Simulation summary

formula; symmetry; system; theory; remark; result; experiment
chalcopyrite Ga2SbAs; -; point defect O_As; HSE06; -; "(+1/-1) charge transition level above the VBM 0.42 eV; (+1/-1) charge transition level below the CBM 0.64 eV"; -
half-Heusler YPtSb; -; point defect H_i; DD-RSH-CAM; further charges may be stable; "(+1/-1) charge transition level above the VBM 0.03 eV; (+1/-1) charge transition level below the CBM 0.63 eV"; -
CdCN2; R-3m; Cd on N's site; r2SCAN with HSE06 band edges; further charges may be stable; "(-1/-2) charge transition level above the VBM 3.51 eV; (-1/-2) charge transition level below the CBM 0.12 eV; (-2/-3) charge transition level above the VBM 3.57 eV; (-2/-3) charge transition level below the CBM 0.06 eV"; -
bixbyite In2O3; No. 206; point defect B_O; r2SCAN with HSE06 band edges; further charges may be stable; "(+3/+2) charge transition level above the VBM 2.37 eV; (+3/+2) charge transition level below the CBM 0.23 eV; (+2/+1) charge transition level above the VBM 2.50 eV; (+2/+1) charge transition level below the CBM 0.10 eV; (+1/0) charge transition level above the VBM 2.57 eV"; -
monoclinic Ga2O3; -; Sn_Ga–V_O center; r2SCAN; Sn_Ga–v_O(+3) is lower with its parts further apart; (+3/+1) charge transition level above the VBM 0.98 eV; -
SrV2O6; No. 12; point defect Vac_O, site 4i at 0.02 0 0.68; HSE06; "further charges may be stable; The perfect crystal gains by a distortion that a defect or a carrier set off in another calculation, so it is probably unstable at 0 K, and these numbers are for the undistorted form"; "(+1/0) charge transition level above the VBM 2.46 eV; donor ionization energy (+1/0) 1.54 eV"; -
alpha-B; No. 166; point defect B_i; r2SCAN with HSE06 band edges; further charges may be stable; "(+1/0) charge transition level above the VBM 1.05 eV; donor ionization energy (+1/0) 1.05 eV; acceptor ionization energy (0/-1) 1.61 eV; (0/-1) charge transition level below the CBM 0.49 eV"; -
monoclinic GeP; -; point defect Se_P, site 4i at 0.04 0 0.33; HSE06; further charges may be stable; "(+1/-1) charge transition level above the VBM 0.85 eV; (+1/-1) charge transition level below the CBM 0.27 eV"; -
K2LiAlH6; No. 166; point defect Al_i; HSE06; -; "(+3/+1) charge transition level above the VBM 2.26 eV; (+3/+1) charge transition level below the CBM 1.43 eV; donor ionization energy (+1/0) 0.55 eV"; -
rhombohedral LaAlO3; -; N_O–V_O center; r2SCAN; "N_O–v_O(+6) may not be converged; N_O–v_O(+5) may not be converged"; (+6/+5) charge transition level above the VBM -0.34 eV; -
IrF3; No. 167; Ir-site vanadium; r2SCAN with HSE06 band edges; further charges may be stable; "(+2/0) charge transition level above the VBM 0.05 eV; (+2/0) charge transition level below the CBM 3.18 eV; (0/-1) charge transition level below the CBM 0.68 eV"; -
Ag2Zr(SeO3)2F2; No. 64; Zr-site vanadium; r2SCAN with HSE06 band edges; -; "(+1/0) charge transition level above the VBM 0.76 eV; donor ionization energy (+1/0) 3.00 eV; acceptor ionization energy (0/-1) 1.57 eV; (0/-1) charge transition level below the CBM 2.18 eV"; -
CuZnGaSe3; No. 8; point defect Cu_Zn; DD-RSH-CAM; -; "acceptor ionization energy (0/-1) 0.63 eV; (0/-1) charge transition level below the CBM 1.10 eV"; -
CaBi2HfO6; R3; Cr on Hf's site; r2SCAN with HSE06 band edges; further charges may be stable; "(-1/-4) charge transition level above the VBM 3.45 eV; (-1/-4) charge transition level below the CBM 0.84 eV"; -
orthorhombic SnS; No. 62; point defect S_Sn; HSE06; -; "(0/-2) charge transition level above the VBM 0.56 eV; (0/-2) charge transition level below the CBM 0.62 eV"; -
InS; No. 58; point defect Br_S; r2SCAN with HSE06 band edges; further charges may be stable; "(+1/-1) charge transition level above the VBM 2.14 eV; (+1/-1) charge transition level below the CBM 0.06 eV"; -
SiB3; No. 74; point defect N_Si, site 8i at 0.23 0.25 0.56; DD-RSH-CAM; further charges may be stable; "acceptor ionization energy (0/-1) 1.11 eV; (0/-1) charge transition level below the CBM 1.03 eV"; -
Si; -; point defect Na_Si; HSE06; -; "(+1/0) charge transition level above the VBM 0.41 eV; donor ionization energy (+1/0) 0.74 eV"; Si (Fd-3m): defect level below the conduction band 0.0315 eV (for Na, donor, electrical)
ferroelectric orthorhombic HfO2; -; point defect Co_Hf; r2SCAN with HSE06 band edges; -; "acceptor ionization energy (0/-1) 1.51 eV; (0/-1) charge transition level below the CBM 4.57 eV; (-1/-2) charge transition level above the VBM 2.39 eV; (-1/-2) charge transition level below the CBM 3.70 eV; (-2/-3) charge transition level above the VBM 5.12 eV; (-2/-3) charge transition level below the CBM 0.96 eV"; -
HgRh2Se4; Fd-3m; Rh on Hg's site; HSE06; -; "acceptor ionization energy (0/-1) 0.84 eV; (0/-1) charge transition level below the CBM 0.11 eV"; -
LaV2O6(IO3); No. 57; point defect O_i; r2SCAN with HSE06 band edges; -; "(+2/+1) charge transition level above the VBM 1.05 eV; (+2/+1) charge transition level below the CBM 2.90 eV; (+1/0) charge transition level above the VBM 1.13 eV; donor ionization energy (+1/0) 2.83 eV"; -
orthorhombic Ca2Si; No. 62; point defect Ni_Ca, site 4c at 0.15 0.25 0.58; HSE06; -; "acceptor ionization energy (0/-1) 0.16 eV; (0/-1) charge transition level below the CBM 0.55 eV"; -
Ba3(AsO4)2; No. 166; point defect O_i; r2SCAN with HSE06 band edges; further charges may be stable; "(0/-2) charge transition level above the VBM 3.06 eV; (0/-2) charge transition level below the CBM 3.22 eV"; -
Ag2InGaS4; I-4; Cr on Ga's site; DD-RSH-CAM; -; "(+1/0) charge transition level above the VBM 0.15 eV; donor ionization energy (+1/0) 2.20 eV; acceptor ionization energy (0/-1) 1.47 eV; (0/-1) charge transition level below the CBM 0.88 eV"; -
tri-alpha-PbO2-type ZnTa2O6; -; point defect W_Ta, site 4c at 0 0.44 0.25; DD-RSH-CAM; -; "acceptor ionization energy (0/-1) 4.78 eV; (0/-1) charge transition level below the CBM 0.97 eV"; -
NaRhZrO4; Imma; Rh on Na's site; HSE06; -; "(-2/-4) charge transition level above the VBM 2.66 eV; (-2/-4) charge transition level below the CBM 0.42 eV"; -
GaAl2P3; No. 9; point defect V_Al, site 4a at 0.5 0.08 0.5; HSE06; -; "(+3/+1) charge transition level above the VBM 0.51 eV; (+3/+1) charge transition level below the CBM 1.78 eV; (+1/-1) charge transition level above the VBM 1.26 eV; (+1/-1) charge transition level below the CBM 1.03 eV"; -
amorphous Hf2Si2O5N2; -; Ru on Hf's site, mean over sites; r2SCAN; "the same calculation in HSE06 failed its lab check in oxides; a learned potential made the glass"; "(+1/0) charge transition level above the VBM 0.34 eV; acceptor ionization energy (0/-1) 1.41 eV; (-1/-2) charge transition level above the VBM 2.41 eV"; -
amorphous TiO2; -; interstitial Pt, mean over sites; HSE06; "this method failed its lab check; a learned potential made the glass"; "(+4/+3) charge transition level above the VBM 1.76 eV; (+4/+3) charge transition level below the CBM 2.49 eV; (+3/+2) charge transition level above the VBM 1.48 eV; (+3/+2) charge transition level below the CBM 2.76 eV; (+2/+1) charge transition level above the VBM 3.44 eV; (+2/+1) charge transition level below the CBM 0.81 eV"; -
TmMoO4F; C2/m; O on F's site; HSE06; 4f levels left out; "(+2/+1) charge transition level above the VBM 0.61 eV; (+2/+1) charge transition level below the CBM 4.60 eV; (+1/0) charge transition level above the VBM 2.53 eV; donor ionization energy (+1/0) 2.69 eV"; -
SrCa2BiN; No. 123; point defect V_Ca; HSE06; -; "acceptor ionization energy (0/-1) 0.00 eV; (0/-1) charge transition level below the CBM 0.83 eV; (-1/-2) charge transition level above the VBM 0.02 eV; (-1/-2) charge transition level below the CBM 0.81 eV"; -
BiInSe3; No. 160; point defect Se_Bi; HSE06; -; "(+1/-1) charge transition level above the VBM 0.51 eV; (+1/-1) charge transition level below the CBM 0.71 eV; (-1/-3) charge transition level above the VBM 0.91 eV; (-1/-3) charge transition level below the CBM 0.31 eV"; -